Calculations on the trigonal Ru-Pt-Ni compound Ru3Pt2Ni(11-20) surface (space group P3m1) (5.4 Å film) with PBEsol yield a mean distance to the nearest neighbour of 2.493 Å, a distance between the film's outermost nuclei of 4.029 Å and a shortest distance between two atoms of 2.428 Å.